Calculated properties

O<sub>2</sub>Zr (P4<sub>2</sub>/nmc), tetragonal structure, in shear on (010) along [100], other stresses relaxed by r²SCAN (remark: not checked against measurements; approximate; only a few wavevectors were tested) -> elastic-instability-limited theoretical strength (true stress) 12.3 GPa, engineering shear strain γ at first instability 7.5 %
Mo (Im-3m), uniaxial strain ε<sub>zz</sub>, z ⊥ (100), ε<sub>xx</sub> = ε<sub>yy</sub> = ε<sub>xy</sub> = 0 by r²SCAN (remark: not checked against measurements; approximate; only a few wavevectors were tested) -> true stress at the onset of the first instability (soft phonon mode) 38.8 GPa, relative elongation ΔL/L<sub>0</sub> at the first loss of stability 11.8 %